Simulation summary

crystal; symmetry; method; result
La3BiTe2; Immm; HSE06; theoretical electronic band gap 0.00 eV
L12-ordered Cu3Ag; -; r²SCAN; "unscreened intraband plasma energy 8.52 eV; first (lowest) plasmon energy 8.99 eV; quasi-static Q_LSPR (−ε_1/ε_2) at 633 nm 1.7; fraction of incident sunlight absorbed by an opaque specimen 18 %; T_vis of a 10 nm film 44 %; average interband ε₂ between 800 and 2500 nm 3.7"
Li2BeB2O5; C2/c; r2SCAN with spin–orbit coupling; "energy separation of the spin-split valence bands 0.00 meV; coefficient α of the SOC-induced valence-band spin splitting 0.00 eV Å; conduction band spin-splitting energy 0.00 meV; coefficient α of the linear-in-k spin splitting in the conduction band 0.00 eV Å"
Mg2Pd3In; P-3m1; r²SCAN; "magnitude of the In quadrupole coupling constant 45.2 MHz; highest ν_NQR(In) 7.54 MHz"
ErTiSi; P4/nmm; r²SCAN; "real dielectric function ε_1(633 nm) 11; imaginary part of the dielectric function at 633 nm 19"
Cu8Au4Ge; Pmm2; r²SCAN; "mean Bader atomic volume of copper 11.7 Å3; mean Bader atomic volume of gold 18.8 Å3; mean Bader atomic volume of germanium 18.5 Å3"
BaPt2GaSn; P4/nmm; r²SCAN; ρλ along the worst axis 34.1 ×10⁻¹⁶ Ω m²
K2TiTe2Se; P-1; r2SCAN+rVV10; "theoretical E_g (direct) 1.02 eV; theoretical band gap with SOC 0.95 eV"
Ba2Ca3Ag2; C2/m; r²SCAN; "magnetization 0.017 T; Fermi-level spin polarization -17 %"
β-NbPd3; -; r²SCAN; "Nb 4d projected DOS at the Fermi level (states/eV per Nb atom) 0.85; Pd 4d projected DOS at the Fermi level (states/eV per Pd atom) 0.15"
Ba2Sr3Nb10O30; P1; r²SCAN; "average Ba Bader charge 1.66 e; average Sr Bader charge 1.66 e; average Nb Bader charge 2.89 e; average O Bader charge -1.24 e"
Na4Mn3CrS8; C2/m; r²SCAN; "Mn–S nearest-neighbor distance 2.35 Å; Cr–S nearest-neighbor distance 2.42 Å; Na–S nearest-neighbor distance 2.79 Å"
CuMnSe2; P-42m; HSE06; theoretical single-spin-channel band gap 3.03 eV
Cu3SiSe2S2; C2; r²SCAN; "unscreened intraband plasma energy 2.62 eV; minimum unscreened plasma energy over polarizations 2.52 eV; first (lowest) plasmon energy 1.32 eV; photon-energy span of the clear window above the plasmon 0.00 eV; fraction of incident sunlight absorbed by an opaque specimen 71 %; T_vis of a 10 nm film 87 %"
Y2AgAu3; P4mm; r²SCAN; "number of electrons in occupied 4d states per Y atom 2.2; centroid of the occupied Y 4d PDOS (E_F = 0) -2.84 eV; number of electrons in occupied 4d states per Ag atom 9.8; centroid of the occupied Ag 4d PDOS (E_F = 0) -5.19 eV; number of electrons in occupied 5d states per Au atom 9.6; centroid of the occupied Au 5d PDOS (E_F = 0) -4.86 eV"
Ba2ScP2; Ibam; r2SCAN+rVV10; "mean Bader atomic volume of barium 30.3 Å3; mean Bader atomic volume of scandium 12.0 Å3; mean Bader atomic volume of phosphorus 38.9 Å3"